| Formula | Case | Theory | Remark | Result |
|---|---|---|---|---|
| amorphous In-Ga-Zn oxide (In:Ga:Zn = 2:1:3) | O atom (bonded to 2 In and 2 Zn at 1.97 to 2.23 Å), defect-free, quenched sample 2 | DFT-r2SCAN | such values missed their lab check; a learned potential made the glass | nuclear quadrupole coupling constant C_Q of ¹⁷O 5.68 MHz; EFG tensor asymmetry 0.19 |
| amorphous oxide of In and Ga in the atomic ratio 1:2 | O atom (bonded to 2 In and 1 Ga; 3.99 Å from the defect) at an O vacancy holding one H (charge -1; as H on metal; the missing O was bonded to 4 Ga; nearest metals Ga at 1.7 Å, Ga at 2.0 Å, Ga at 2.2 Å, Ga at 2.2 Å and Ga at 3.3 Å) | HSE06 on r²SCAN geometries | such values missed their lab check; a learned potential made the glass; it may ionize in a larger cell; metals trap two of the electrons, and in HSE06 such forms are almost never as stable as charge +1 | nuclear quadrupole coupling constant C_Q of ¹⁷O 6.54 MHz |
| amorphous indium gallium zinc oxide with an atomic ratio of In:Ga:Zn = 3:1:2 | O atom (bonded to 2 In, 1 Ga and 1 Zn; to 1 In, 1 Ga and 2 Zn without the defect; 3.08 Å from the defect) at an O vacancy (charge +2; the missing O was bonded to 2 In and 1 Ga; nearest metals In at 2.2 Å, In at 2.5 Å, Ga at 3.0 Å, Ga at 3.1 Å and In at 3.3 Å) | HSE06 on r²SCAN geometries | such values missed their lab check; a learned potential made the glass; includes a lasting rearrangement of the glass | nuclear quadrupole coupling constant C_Q of ¹⁷O -1.79 MHz |
| amorphous indium gallium zinc oxide with an atomic ratio of In:Ga:Zn = 2:1:2 | O atom (bonded to 2 In and 2 Zn; 3.28 Å from the defect) at an O vacancy holding one H (charge -1; as H on metal; the missing O was bonded to 2 In and 2 Zn; nearest metals Zn at 2.0 Å, In at 2.1 Å, In at 2.3 Å, Zn at 2.4 Å and Ga at 2.7 Å) | HSE06 on r²SCAN geometries | such values missed their lab check; a learned potential made the glass; it may ionize in a larger cell; metals trap two of the electrons, and in HSE06 such forms are almost never as stable as charge +1; the sign means little, as η is near 1 | nuclear quadrupole coupling constant C_Q of ¹⁷O -1.20 MHz |
| amorphous indium gallium zinc oxide with an atomic ratio of In:Ga:Zn = 5:1:6 | O atom (neighbours Zn at 2.00 Å (which has 3 O), In at 2.09 Å (5 O), Zn at 2.17 Å (5 O), Zn at 2.19 Å (4 O); 2.9 Å from the defect) at an O vacancy (charge 0; the missing O was bonded to 2 In and 2 Zn; nearest metals In at 1.6 Å, Zn at 1.8 Å, Zn at 2.1 Å, In at 2.3 Å and Ga at 3.7 Å) | DFT-r2SCAN | such values missed their lab check; a learned potential made the glass | nuclear quadrupole coupling constant C_Q of ¹⁷O 5.17 MHz; EFG tensor asymmetry 0.47 |
| InGaZnO4 with an amorphous structure | O atom (bonded to 1 In, 1 Ga and 2 Zn; 3.28 Å from the defect) at interstitial H (charge -1; as H on metal; nearest metals Zn at 1.7 Å, Ga at 1.9 Å, In at 3.0 Å, In at 3.3 Å and Zn at 3.4 Å) | LAK on r²SCAN geometries | such values missed their lab check; a learned potential made the glass; usually not the lowest form at this charge | nuclear quadrupole coupling constant C_Q of ¹⁷O 2.67 MHz |
| amorphous oxide of In and Ga in the atomic ratio 1:1 | O atom (bonded to 1 In and 2 Ga; to 1 In and 3 Ga without the defect; 2.10 Å from the defect) at an O vacancy (charge +2; the missing O was bonded to 3 In and 1 Ga; nearest metals In at 2.2 Å, Ga at 2.3 Å, In at 2.5 Å, In at 2.6 Å and Ga at 3.8 Å) | DFT-r2SCAN | such values missed their lab check; a learned potential made the glass | nuclear quadrupole coupling constant C_Q of ¹⁷O 5.02 MHz; EFG tensor asymmetry 0.66 |
| amorphous indium gallium zinc oxide with an atomic ratio of In:Ga:Zn = 4:2:3 | O atom (bonded to 4 In; 3.91 Å from the defect) at interstitial H (charge -1; as H on metal; nearest metals In at 2.0 Å, In at 2.0 Å, In at 2.3 Å, Zn at 3.0 Å and Zn at 3.0 Å) | HSE06 on r²SCAN geometries | such values missed their lab check; a learned potential made the glass; usually not the lowest form at this charge; includes a lasting rearrangement of the glass | nuclear quadrupole coupling constant C_Q of ¹⁷O 2.44 MHz |
| amorphous indium gallium zinc oxide with an atomic ratio of In:Ga:Zn = 10:1:1 | O atom (bonded to 3 In at 2.10 to 2.20 Å), defect-free quenched configuration #4 | HSE06 on r²SCAN geometries | such values missed their lab check; a learned potential made the glass | nuclear quadrupole coupling constant C_Q of ¹⁷O 5.50 MHz |
| amorphous oxide of In and Zn in the atomic ratio 2:1 | O atom (bonded to 3 In; 3.34 Å from the defect) at interstitial H (charge -1; as a hydroxyl; nearest metals In at 2.6 Å, Zn at 2.7 Å, In at 2.7 Å, In at 2.7 Å and Zn at 2.8 Å) | HSE06 on r²SCAN geometries | such values missed their lab check; a learned potential made the glass; it may ionize in a larger cell; metals trap two of the electrons, and in HSE06 such forms are almost never as stable as charge +1 | nuclear quadrupole coupling constant C_Q of ¹⁷O 5.33 MHz |
| amorphous oxide of In and Zn in the atomic ratio 1:3 | O atom (bonded to 1 In and 4 Zn; to 1 In and 3 Zn without the defect; 3.77 Å from the defect) at an O vacancy holding one H (charge +1; as H on metal; the missing O was bonded to 2 In and 2 Zn; nearest metals In at 2.1 Å, Zn at 2.2 Å, In at 2.5 Å, Zn at 2.7 Å and Zn at 2.7 Å) | HSE06 on r²SCAN geometries | such values missed their lab check; a learned potential made the glass | nuclear quadrupole coupling constant C_Q of ¹⁷O 3.75 MHz |
| amorphous indium gallium zinc oxide with an atomic ratio of In:Ga:Zn = 1:2:1 | O atom (bonded to 2 In, 1 Ga and 1 Zn; to 2 In and 1 Ga without the defect; 2.44 Å from the defect) at an O vacancy holding one H (charge -1; as H on metal; the missing O was bonded to 1 In and 2 Ga; nearest metals In at 1.6 Å, Ga at 1.7 Å, Ga at 2.0 Å, Zn at 3.4 Å and In at 3.8 Å) | HSE06 on r²SCAN geometries | such values missed their lab check; a learned potential made the glass; metals trap two of the electrons, and in HSE06 such forms are almost never as stable as charge +1 | nuclear quadrupole coupling constant C_Q of ¹⁷O 4.37 MHz |
| Ga2O3 with an amorphous structure | O atom (bonded to 3 Ga; 2.80 Å from the defect) at an O vacancy holding one H (charge -1; as H on metal; the missing O was bonded to 3 Ga; nearest metals Ga at 1.7 Å, Ga at 1.9 Å, Ga at 2.3 Å, Ga at 3.4 Å and Ga at 3.6 Å) | LAK on r²SCAN geometries | such values missed their lab check; a learned potential made the glass; metals trap two of the electrons, and in HSE06 such forms are almost never as stable as charge +1 | nuclear quadrupole coupling constant C_Q of ¹⁷O 3.32 MHz |
| amorphous indium gallium zinc oxide with an atomic ratio of In:Ga:Zn = 2:2:1 | O atom (bonded to 3 In; 3.70 Å from the defect) at interstitial H (charge +1; as a hydroxyl; nearest metals In at 2.3 Å, In at 2.6 Å, In at 2.7 Å, In at 2.7 Å and Ga at 3.0 Å) | HSE06 on r²SCAN geometries | such values missed their lab check; a learned potential made the glass; includes a lasting rearrangement of the glass | nuclear quadrupole coupling constant C_Q of ¹⁷O 5.13 MHz |
| In2O3 with an amorphous structure | O atom (of a hydroxyl; neighbours In at 2.24 Å (which has 6 O), In at 2.27 Å (6 O); H at 0.985 Å; 0.99 Å from the defect) at interstitial H (charge -1; as a hydroxyl; nearest metals In at 2.6 Å, In at 2.7 Å, In at 3.0 Å, In at 3.1 Å and In at 3.2 Å) | LAK on r²SCAN geometries | such values missed their lab check; a learned potential made the glass; it may ionize in a larger cell; metals trap two of the electrons, and in HSE06 such forms are almost never as stable as charge +1; includes a lasting rearrangement of the glass | nuclear quadrupole coupling constant C_Q of ¹⁷O -5.54 MHz; EFG tensor asymmetry 0.47 |
| amorphous oxide of In and Zn in the atomic ratio 1:1 | O atom (bonded to 3 Zn; 3.59 Å from the defect) at an O vacancy (charge +2; the missing O was bonded to 2 In and 1 Zn; nearest metals In at 2.0 Å, In at 2.1 Å, Zn at 2.8 Å, Zn at 3.3 Å and Zn at 3.5 Å) | DFT-r2SCAN | such values missed their lab check; a learned potential made the glass | nuclear quadrupole coupling constant C_Q of ¹⁷O 3.94 MHz; EFG tensor asymmetry 0.61 |
| amorphous indium gallium zinc oxide with an atomic ratio of In:Ga:Zn = 1:3:2 | O atom (bonded to 2 Ga and 1 Zn; 3.08 Å from the defect) at interstitial H (charge +1; as a hydroxyl; nearest metals Ga at 2.3 Å, Zn at 2.7 Å, In at 2.7 Å, Ga at 2.9 Å and In at 2.9 Å) | DFT-r2SCAN | such values missed their lab check; a learned potential made the glass | nuclear quadrupole coupling constant C_Q of ¹⁷O 5.27 MHz; EFG tensor asymmetry 0.57 |
| amorphous In-Ga-Zn oxide (In:Ga:Zn = 3:1:1) | O atom (bonded to 4 In; 3.54 Å from the defect) at an O vacancy holding two H (charge 0; as two H on metals; the missing O was bonded to 3 In; nearest metals In at 2.0 Å, In at 2.2 Å, In at 2.5 Å, Zn at 2.6 Å and In at 3.6 Å) | LAK on r²SCAN geometries | such values missed their lab check; a learned potential made the glass; the sign means little, as η is near 1 | nuclear quadrupole coupling constant C_Q of ¹⁷O -2.33 MHz |
| amorphous oxide of In and Ga in the atomic ratio 1:5 | O atom (bonded to 1 In and 3 Ga; 3.56 Å from the defect) at interstitial H (charge -1; as a hydroxyl; nearest metals Ga at 2.4 Å, Ga at 2.7 Å, In at 2.7 Å, Ga at 2.9 Å and Ga at 3.6 Å) | LAK on r²SCAN geometries | such values missed their lab check; a learned potential made the glass; metals trap two of the electrons, and in HSE06 such forms are almost never as stable as charge +1; includes a lasting rearrangement of the glass | nuclear quadrupole coupling constant C_Q of ¹⁷O 1.66 MHz |
| amorphous indium gallium zinc oxide with an atomic ratio of In:Ga:Zn = 3:2:1 | O atom (neighbours Ga at 1.81 Å (which has 4 O), Zn at 1.98 Å (5 O), In at 2.09 Å (5 O); 2.96 Å from the defect) at an O vacancy (charge +2; the missing O was bonded to 3 In and 1 Ga; nearest metals Ga at 2.1 Å, In at 2.3 Å, In at 2.4 Å, In at 2.8 Å and Zn at 2.9 Å) | DFT-r2SCAN | such values missed their lab check; a learned potential made the glass; includes a lasting rearrangement of the glass; the sign means little, as η is near 1 | nuclear quadrupole coupling constant C_Q of ¹⁷O -4.79 MHz; EFG tensor asymmetry 0.93 |
| amorphous indium gallium zinc oxide with an atomic ratio of In:Ga:Zn = 1:1:4 | O atom (bonded to 1 Ga and 2 Zn; 2.92 Å from the defect) at interstitial H (charge -1; as H on metal; nearest metals Zn at 1.7 Å, In at 1.8 Å, Zn at 2.6 Å, Ga at 3.2 Å and Zn at 3.2 Å) | DFT-r2SCAN | such values missed their lab check; a learned potential made the glass; usually not the lowest form at this charge | nuclear quadrupole coupling constant C_Q of ¹⁷O 5.20 MHz; EFG tensor asymmetry 0.65 |
| amorphous Ga-Zn oxide (Ga:Zn = 1:1) | O atom (bonded to 1 Ga and 3 Zn; 3.18 Å from the defect) at interstitial H (charge -1; as H on metal; nearest metals Zn at 1.6 Å, Ga at 2.2 Å, Ga at 2.4 Å, Ga at 2.9 Å and Ga at 3.0 Å) | LAK on r²SCAN geometries | such values missed their lab check; a learned potential made the glass; usually not the lowest form at this charge | nuclear quadrupole coupling constant C_Q of ¹⁷O 2.08 MHz |
| amorphous indium gallium zinc oxide with an atomic ratio of In:Ga:Zn = 5:1:3 | O atom (bonded to 3 In and 1 Zn; 3.67 Å from the defect) at interstitial H (charge +1; as a hydroxyl; nearest metals Zn at 2.3 Å, In at 2.6 Å, In at 2.7 Å, In at 2.8 Å and In at 2.9 Å) | HSE06 on r²SCAN geometries | such values missed their lab check; a learned potential made the glass | nuclear quadrupole coupling constant C_Q of ¹⁷O 4.11 MHz |
| amorphous oxide of In and Ga in the atomic ratio 3:1 | O atom (bonded to 1 In and 2 Ga; 2.84 Å from the defect) at an O vacancy holding one H (charge +1; as H on metal; the missing O was bonded to 3 In and 1 Ga; nearest metals Ga at 1.7 Å, In at 2.2 Å, In at 2.5 Å, Ga at 3.3 Å and In at 3.4 Å) | DFT-r2SCAN | such values missed their lab check; a learned potential made the glass | nuclear quadrupole coupling constant C_Q of ¹⁷O 5.42 MHz; EFG tensor asymmetry 0.34 |
| amorphous indium gallium zinc oxide with an atomic ratio of In:Ga:Zn = 1:3:6 | O atom (neighbours Zn at 1.86 Å (which has 3 O), Zn at 2.00 Å (4 O), Zn at 2.03 Å (4 O), In at 2.17 Å (5 O); 2.91 Å from the defect) at an O vacancy holding one H (charge +1; as H on metal; the missing O was bonded to 1 In and 2 Zn; nearest metals Zn at 1.9 Å, In at 2.1 Å, Zn at 2.4 Å, Zn at 3.0 Å and Zn at 3.0 Å) | LAK on r²SCAN geometries | such values missed their lab check; a learned potential made the glass | nuclear quadrupole coupling constant C_Q of ¹⁷O -1.76 MHz; EFG tensor asymmetry 0.66 |